| compound | space group | case | functional | remark | energy of formation [eV] |
|---|---|---|---|---|---|
| Cs2CuAuI6 | I4/mmm | neutral cesium interstitial, 30-atom cell, chemical potentials of the pure elements | MACE-MPA-0+D3(BJ) (machine-learned potential) | - | -1.56 |
| MoPt3 | P4/mmm | neutral platinum on the molybdenum site, Mo-rich environment, 36 atoms per supercell | DFT-LDA | doubtful: it includes the strain energy of another functional's geometry | 1.11 |
| Mg2CrMn3S8 | R-3m | neutral vacancy on the manganese sublattice, 28-atom cell, chemical potentials of the pure elements | PET-OMat-S (machine-learned potential) | - | 2.48 |
| Zr2Ta4C5Si | Pm | neutral vacancy on the carbon sublattice (site 4 of 5), 24-atom cell, chemical potentials of the pure elements | hybrid DFT (HSE06) | doubtful: it includes the strain energy of another functional's geometry | 1.68 |
| Ni6Zn2C | Fm-3m | neutral Ni vacancy, 36-atom cell, from the pure elements | DFT (r2SCAN) | - | 1.60 |
| InGa3AsSb3 | Pmm2 | neutral As-on-Sb antisite (site 3 of 3), 32-atom cell, from the pure elements | DFT (r2SCAN) | - | -0.27 |
| CsLaIn2Br6 | R3 | neutral vacancy on the bromine sublattice (2-fold site), 30-atom cell, chemical potentials of the pure elements | DFT-LDA | doubtful: it includes the strain energy of another functional's geometry | 4.02 |
| YZrMo4 | F-43m | neutral vacancy on the yttrium sublattice, 24-atom cell, chemical potentials of the pure elements | r2SCAN+D3(BJ)-ATM | - | 5.07 |
| Sr3NiAl3Ge2 | P31m | neutral vacancy on the germanium sublattice, 27-atom cell, chemical potentials of the pure elements | hybrid DFT (HSE06) | doubtful: it includes the strain energy of another functional's geometry | 0.65 |
| Ta2PdC | R-3m | neutral palladium on the tantalum site, 28-atom cell, chemical potentials of the pure elements | DFT (r2SCAN) | - | 1.76 |
| SnGeO2 | P4/nmm | neutral hydrogen interstitial, 32-atom cell, chemical potentials of the pure elements | hybrid DFT (HSE06) | doubtful: it includes the strain energy of another functional's geometry | 1.24 |
| ScCo2NiC | P4/mmm | neutral cobalt on the scandium site, 30-atom cell, chemical potentials of the pure elements | PET-OMat-S (machine-learned potential) | - | 2.74 |
| TiWMoAl9 | Fmm2 | neutral Al vacancy (next to 8 Al, 2 Mo and 2 Ti), 36-atom cell, from the pure elements | DFT (r2SCAN) | - | 1.45 |
| PtPd6Au2 | C2/m | neutral vacancy on the gold sublattice, 36-atom cell, chemical potentials of the pure elements | mBEEF | doubtful: it includes the strain energy of another functional's geometry | 1.32 |
| LaTaN2O | Pmc21 | neutral vacancy on the tantalum sublattice, 40-atom cell, chemical potentials of the pure elements | MACE-MPA-0 (machine-learned potential) | - | 10.96 |
| Sr6RhGa2 | P31m | neutral vacancy on the strontium sublattice (11-fold site), 27-atom cell, chemical potentials of the pure elements | DFT (PBEsol) | - | 1.10 |